First-principles data

| Compound | Space group | Case | Theory | Result |
|---|---|---|---|---|
| Hf7TaC6N2 | Cm | neutral Hf vacancy (VHf) (site 1 of 7), 48-atom cell | r²SCAN+SOC | mean density of states in a window of roughly ±0.4 eV centred on EF 0.171 states/eV per atom |
| Sr2Au3Bi | Fmmm | - | HSE06 | mean density of states in a window of roughly ±0.4 eV centred on EF 0.242 states/eV per atom |
| HfZrMoRh | F-43m | Ni substituting for Rh, 1 in 8 | r2SCAN | mean density of states in a window of roughly ±0.4 eV centred on EF 0.770 states/eV per atom |
| YZnGa2 | P4/mmm | neutral Zn-on-Y antisite (ZnY), 32-atom cell | r²SCAN+SOC | mean density of states in a window of roughly ±0.4 eV centred on EF 0.368 states/eV per atom |
| WCr2 | P63/mmc | - | MS-B86bl | mean density of states in a window of roughly ±0.4 eV centred on EF 1.228 states/eV per atom |
| YPd3Al2 | P63/mmc | Zn substituting for Pd (4-fold site), 1 in 24 | HSE06 | mean density of states in a window of roughly ±0.4 eV centred on EF 0.351 states/eV per atom |
| CaCu3S3 | R-3 | Ba substituting for Ca, 1 in 8 | r²SCAN+SOC | mean density of states in a window of roughly ±0.4 eV centred on EF 0.630 states/eV per atom |
| CrRhPtPd | P4mm | - | HSEsol | mean density of states in a window of roughly ±0.4 eV centred on EF 0.512 states/eV per atom; largest local spin magnetic moment μ_spin 2.970 μ_B |
| LaIr2SnSb | Cmme | Ga substituting for Sn, 1 in 6 | r2SCAN | mean density of states in a window of roughly ±0.4 eV centred on EF 0.566 states/eV per atom |
| TaNb2Co9 | R-3m | - | PBEsol+SOC | mean density of states in a window of roughly ±0.4 eV centred on EF 1.113 states/eV per atom |
| UIrSi | Pnma | neutral He interstitial, 24-atom cell | PBEsol+D3(BJ) | mean density of states in a window of roughly ±0.4 eV centred on EF 1.670 states/eV per atom; spin polarization near the Fermi level 46.79 %; total spin magnetic moment of the cell 9.56 μ_B |
| Ti2Rh | I4/mmm | Mn replacing Ti (MnTi), 1 in 18 | PBEsol | mean density of states in a window of roughly ±0.4 eV centred on EF 0.700 states/eV per atom; spin polarization near the Fermi level 11.54 %; largest local spin magnetic moment μ_spin 2.524 μ_B |
| Sr2Ir3CuGa4 | P-4m2 | neutral Sr vacancy, 30-atom cell | r2SCAN | mean density of states in a window of roughly ±0.4 eV centred on EF 0.421 states/eV per atom |
| Ca2MnNi3As4 | C222 | - | LDA | mean density of states in a window of roughly ±0.4 eV centred on EF 0.494 states/eV per atom; spin polarization near the Fermi level 5.13 %; largest local spin magnetic moment μ_spin 3.707 μ_B |
| ordered Sn0.1875Ge0.8125 | Cm | - | r2SCAN | mean density of states in a window of roughly ±0.4 eV centred on EF 0.097 states/eV per atom |
| HfZrCTe | P63mc | P replacing Te (PTe), 1 in 8 | r2SCAN | mean density of states in a window of roughly ±0.4 eV centred on EF 0.210 states/eV per atom |